Computed values

Formula; Space group; Method; Calculated direct band gap [eV]
LuScAl2O6; P4/mmm; r2SCAN+rVV10; 2.956